DFT results

crystal	symmetry	method	net magnetic moment μ [Bohr magnetons per atom]
PaRu	No. 221	DFT-PBE	0.00
rock-salt lanthanum monosulphide	-	DFT-PBE	0.00